Computed values

SrMg2O3 in Immm by r²SCAN -> phonon free energy Fph(50 K) 64 meV atom⁻¹, phonon free energy Fph(100 K) 63 meV atom⁻¹, phonon free energy Fph(200 K) 55 meV atom⁻¹, phonon free energy Fph(298 K) 39 meV atom⁻¹, phonon free energy Fph(600 K) -45 meV atom⁻¹, phonon free energy Fph(1000 K) -212 meV atom⁻¹
MnSe2O5 in C2/c by r²SCAN+U -> phonon free energy Fph(50 K) 62 meV atom⁻¹, phonon free energy Fph(100 K) 59 meV atom⁻¹, phonon free energy Fph(200 K) 46 meV atom⁻¹, phonon free energy Fph(298 K) 25 meV atom⁻¹, phonon free energy Fph(600 K) -76 meV atom⁻¹, phonon free energy Fph(1000 K) -265 meV atom⁻¹
Sr4MnTiO8 in Cmmm by r²SCAN+U -> phonon free energy Fph(50 K) 58 meV atom⁻¹, phonon free energy Fph(100 K) 57 meV atom⁻¹, phonon free energy Fph(200 K) 47 meV atom⁻¹, phonon free energy Fph(298 K) 28 meV atom⁻¹, phonon free energy Fph(600 K) -65 meV atom⁻¹, phonon free energy Fph(1000 K) -245 meV atom⁻¹
ThAgPO in P4/nmm by r²SCAN -> phonon free energy Fph(50 K) 38 meV atom⁻¹, phonon free energy Fph(100 K) 34 meV atom⁻¹, phonon free energy Fph(200 K) 16 meV atom⁻¹, phonon free energy Fph(298 K) -12 meV atom⁻¹, phonon free energy Fph(600 K) -139 meV atom⁻¹, phonon free energy Fph(1000 K) -366 meV atom⁻¹
K2AgP in Cmcm by r²SCAN+rVV10 -> phonon free energy Fph(50 K) 24 meV atom⁻¹, phonon free energy Fph(100 K) 18 meV atom⁻¹, phonon free energy Fph(200 K) -7 meV atom⁻¹, phonon free energy Fph(298 K) -44 meV atom⁻¹, phonon free energy Fph(600 K) -199 meV atom⁻¹, phonon free energy Fph(1000 K) -465 meV atom⁻¹
C4H8CuN2O6 in P21/c by r²SCAN+rVV10 -> phonon free energy Fph(50 K) 189 meV atom⁻¹, phonon free energy Fph(100 K) 187 meV atom⁻¹, phonon free energy Fph(200 K) 179 meV atom⁻¹, phonon free energy Fph(298 K) 166 meV atom⁻¹, phonon free energy Fph(600 K) 104 meV atom⁻¹, phonon free energy Fph(1000 K) -19 meV atom⁻¹
Mn2CrVSe6 in R3 by r²SCAN -> phonon free energy Fph(50 K) 29 meV atom⁻¹, phonon free energy Fph(100 K) 25 meV atom⁻¹, phonon free energy Fph(200 K) 5 meV atom⁻¹, phonon free energy Fph(298 K) -26 meV atom⁻¹, phonon free energy Fph(600 K) -164 meV atom⁻¹, phonon free energy Fph(1000 K) -406 meV atom⁻¹
Sc2Se3 in R-3 by r²SCAN -> phonon free energy Fph(50 K) 30 meV atom⁻¹, phonon free energy Fph(100 K) 26 meV atom⁻¹, phonon free energy Fph(200 K) 7 meV atom⁻¹, phonon free energy Fph(298 K) -23 meV atom⁻¹, phonon free energy Fph(600 K) -158 meV atom⁻¹, phonon free energy Fph(1000 K) -397 meV atom⁻¹
BiCuS in P1 by r²SCAN -> phonon free energy Fph(50 K) 24 meV atom⁻¹, phonon free energy Fph(100 K) 16 meV atom⁻¹, phonon free energy Fph(200 K) -12 meV atom⁻¹, phonon free energy Fph(298 K) -51 meV atom⁻¹, phonon free energy Fph(600 K) -214 meV atom⁻¹, phonon free energy Fph(1000 K) -490 meV atom⁻¹
AgCrF6 in P-1 by r²SCAN+U -> phonon free energy Fph(50 K) 54 meV atom⁻¹, phonon free energy Fph(100 K) 51 meV atom⁻¹, phonon free energy Fph(200 K) 38 meV atom⁻¹, phonon free energy Fph(298 K) 17 meV atom⁻¹, phonon free energy Fph(600 K) -87 meV atom⁻¹, phonon free energy Fph(1000 K) -281 meV atom⁻¹
MoPO4 in Cmcm by r²SCAN+U -> phonon free energy Fph(50 K) 93 meV atom⁻¹, phonon free energy Fph(100 K) 92 meV atom⁻¹, phonon free energy Fph(200 K) 85 meV atom⁻¹, phonon free energy Fph(298 K) 73 meV atom⁻¹, phonon free energy Fph(600 K) 4 meV atom⁻¹, phonon free energy Fph(1000 K) -138 meV atom⁻¹
AgCuCdSiSe4 in I-4 by r²SCAN -> phonon free energy Fph(50 K) 27 meV atom⁻¹, phonon free energy Fph(100 K) 21 meV atom⁻¹, phonon free energy Fph(200 K) -3 meV atom⁻¹, phonon free energy Fph(298 K) -39 meV atom⁻¹, phonon free energy Fph(600 K) -191 meV atom⁻¹, phonon free energy Fph(1000 K) -451 meV atom⁻¹
Ba3OSe2 in C2/c by r²SCAN+rVV10 -> phonon free energy Fph(50 K) 22 meV atom⁻¹, phonon free energy Fph(100 K) 15 meV atom⁻¹, phonon free energy Fph(200 K) -14 meV atom⁻¹, phonon free energy Fph(298 K) -53 meV atom⁻¹, phonon free energy Fph(600 K) -218 meV atom⁻¹, phonon free energy Fph(1000 K) -497 meV atom⁻¹
Ag2MgCr2O8 in Amm2 by r²SCAN -> phonon free energy Fph(50 K) 67 meV atom⁻¹, phonon free energy Fph(100 K) 63 meV atom⁻¹, phonon free energy Fph(200 K) 49 meV atom⁻¹, phonon free energy Fph(298 K) 27 meV atom⁻¹, phonon free energy Fph(600 K) -76 meV atom⁻¹, phonon free energy Fph(1000 K) -267 meV atom⁻¹
β-Ag2MoO4 by r²SCAN -> phonon free energy Fph(50 K) 51 meV atom⁻¹, phonon free energy Fph(100 K) 46 meV atom⁻¹, phonon free energy Fph(200 K) 26 meV atom⁻¹, phonon free energy Fph(298 K) -4 meV atom⁻¹, phonon free energy Fph(600 K) -131 meV atom⁻¹, phonon free energy Fph(1000 K) -357 meV atom⁻¹
K8TiAs4 in Fd-3m by r²SCAN+rVV10 -> phonon free energy Fph(50 K) 21 meV atom⁻¹, phonon free energy Fph(100 K) 15 meV atom⁻¹, phonon free energy Fph(200 K) -10 meV atom⁻¹, phonon free energy Fph(298 K) -48 meV atom⁻¹, phonon free energy Fph(600 K) -207 meV atom⁻¹, phonon free energy Fph(1000 K) -477 meV atom⁻¹
Bi2MgHfO6 in R3 by r²SCAN -> phonon free energy Fph(50 K) 55 meV atom⁻¹, phonon free energy Fph(100 K) 53 meV atom⁻¹, phonon free energy Fph(200 K) 40 meV atom⁻¹, phonon free energy Fph(298 K) 19 meV atom⁻¹, phonon free energy Fph(600 K) -83 meV atom⁻¹, phonon free energy Fph(1000 K) -275 meV atom⁻¹
TiSn9O20 in C2/m by r²SCAN -> phonon free energy Fph(50 K) 71 meV atom⁻¹, phonon free energy Fph(100 K) 70 meV atom⁻¹, phonon free energy Fph(200 K) 63 meV atom⁻¹, phonon free energy Fph(298 K) 48 meV atom⁻¹, phonon free energy Fph(600 K) -31 meV atom⁻¹, phonon free energy Fph(1000 K) -191 meV atom⁻¹
BaAu2SiTe4 in I222 by r²SCAN+rVV10 -> phonon free energy Fph(50 K) 19 meV atom⁻¹, phonon free energy Fph(100 K) 9 meV atom⁻¹, phonon free energy Fph(200 K) -24 meV atom⁻¹, phonon free energy Fph(298 K) -68 meV atom⁻¹, phonon free energy Fph(600 K) -248 meV atom⁻¹, phonon free energy Fph(1000 K) -547 meV atom⁻¹
Sn3IrS8 in C2/m by r²SCAN+rVV10 -> phonon free energy Fph(50 K) 40 meV atom⁻¹, phonon free energy Fph(100 K) 37 meV atom⁻¹, phonon free energy Fph(200 K) 22 meV atom⁻¹, phonon free energy Fph(298 K) -3 meV atom⁻¹, phonon free energy Fph(600 K) -121 meV atom⁻¹, phonon free energy Fph(1000 K) -336 meV atom⁻¹
vacancy-ordered double perovskite Rb2TiBr6 by r²SCAN+rVV10 -> phonon free energy Fph(50 K) 17 meV atom⁻¹, phonon free energy Fph(100 K) 8 meV atom⁻¹, phonon free energy Fph(200 K) -24 meV atom⁻¹, phonon free energy Fph(298 K) -68 meV atom⁻¹, phonon free energy Fph(600 K) -248 meV atom⁻¹, phonon free energy Fph(1000 K) -546 meV atom⁻¹
CrI3 in R-3 by r²SCAN+U+rVV10 -> phonon free energy Fph(50 K) 21 meV atom⁻¹, phonon free energy Fph(100 K) 13 meV atom⁻¹, phonon free energy Fph(200 K) -15 meV atom⁻¹, phonon free energy Fph(298 K) -55 meV atom⁻¹, phonon free energy Fph(600 K) -222 meV atom⁻¹, phonon free energy Fph(1000 K) -502 meV atom⁻¹
spinel CuRh2S4 in Fd-3m by r²SCAN -> phonon free energy Fph(50 K) 43 meV atom⁻¹, phonon free energy Fph(100 K) 41 meV atom⁻¹, phonon free energy Fph(200 K) 28 meV atom⁻¹, phonon free energy Fph(298 K) 6 meV atom⁻¹, phonon free energy Fph(600 K) -104 meV atom⁻¹, phonon free energy Fph(1000 K) -308 meV atom⁻¹
RbLa2NbO6 in C2/m by r²SCAN -> phonon free energy Fph(50 K) 55 meV atom⁻¹, phonon free energy Fph(100 K) 53 meV atom⁻¹, phonon free energy Fph(200 K) 40 meV atom⁻¹, phonon free energy Fph(298 K) 19 meV atom⁻¹, phonon free energy Fph(600 K) -83 meV atom⁻¹, phonon free energy Fph(1000 K) -275 meV atom⁻¹
La2HfO5 in C2/c by r²SCAN -> phonon free energy Fph(50 K) 54 meV atom⁻¹, phonon free energy Fph(100 K) 52 meV atom⁻¹, phonon free energy Fph(200 K) 39 meV atom⁻¹, phonon free energy Fph(298 K) 19 meV atom⁻¹, phonon free energy Fph(600 K) -83 meV atom⁻¹, phonon free energy Fph(1000 K) -275 meV atom⁻¹
MgCdSe2 in R3m by r²SCAN+rVV10 -> phonon free energy Fph(50 K) 28 meV atom⁻¹, phonon free energy Fph(100 K) 23 meV atom⁻¹, phonon free energy Fph(200 K) -1 meV atom⁻¹, phonon free energy Fph(298 K) -34 meV atom⁻¹, phonon free energy Fph(600 K) -181 meV atom⁻¹, phonon free energy Fph(1000 K) -436 meV atom⁻¹
SrPtIrO6 in P312 by r²SCAN -> phonon free energy Fph(50 K) 67 meV atom⁻¹, phonon free energy Fph(100 K) 65 meV atom⁻¹, phonon free energy Fph(200 K) 55 meV atom⁻¹, phonon free energy Fph(298 K) 38 meV atom⁻¹, phonon free energy Fph(600 K) -51 meV atom⁻¹, phonon free energy Fph(1000 K) -224 meV atom⁻¹
LiCaGaN2 in P21/c by r²SCAN -> phonon free energy Fph(50 K) 68 meV atom⁻¹, phonon free energy Fph(100 K) 67 meV atom⁻¹, phonon free energy Fph(200 K) 60 meV atom⁻¹, phonon free energy Fph(298 K) 46 meV atom⁻¹, phonon free energy Fph(600 K) -33 meV atom⁻¹, phonon free energy Fph(1000 K) -193 meV atom⁻¹
olivine-type LiFeAsO4 by r²SCAN+U -> phonon free energy Fph(50 K) 70 meV atom⁻¹, phonon free energy Fph(100 K) 69 meV atom⁻¹, phonon free energy Fph(200 K) 60 meV atom⁻¹, phonon free energy Fph(298 K) 44 meV atom⁻¹, phonon free energy Fph(600 K) -41 meV atom⁻¹, phonon free energy Fph(1000 K) -208 meV atom⁻¹
CaMg3O4 in Cmmm by r²SCAN -> phonon free energy Fph(50 K) 67 meV atom⁻¹, phonon free energy Fph(100 K) 66 meV atom⁻¹, phonon free energy Fph(200 K) 60 meV atom⁻¹, phonon free energy Fph(298 K) 48 meV atom⁻¹, phonon free energy Fph(600 K) -28 meV atom⁻¹, phonon free energy Fph(1000 K) -185 meV atom⁻¹
AgCrSnS4 in Imma by r²SCAN -> phonon free energy Fph(50 K) 39 meV atom⁻¹, phonon free energy Fph(100 K) 36 meV atom⁻¹, phonon free energy Fph(200 K) 20 meV atom⁻¹, phonon free energy Fph(298 K) -6 meV atom⁻¹, phonon free energy Fph(600 K) -126 meV atom⁻¹, phonon free energy Fph(1000 K) -344 meV atom⁻¹
ScOCl in Pmmn by r²SCAN+rVV10 -> phonon free energy Fph(50 K) 56 meV atom⁻¹, phonon free energy Fph(100 K) 54 meV atom⁻¹, phonon free energy Fph(200 K) 42 meV atom⁻¹, phonon free energy Fph(298 K) 23 meV atom⁻¹, phonon free energy Fph(600 K) -75 meV atom⁻¹, phonon free energy Fph(1000 K) -262 meV atom⁻¹